Computed values

We ran hybrid DFT (HSE06) on the scandium gallium tungsten oxide ScGaWO6 [P-31c] (on the lattice of ScInWO6) and found that its calculated E_g^dir is 3.822 eV.